First-principles data

When Lu2Se3 (lutetium(III) selenide) (R-3m, rhombohedral) (element: Se) is calculated with r2SCAN+D4, the Se vacancy formation energy E_vac at the surface is 4.52 eV.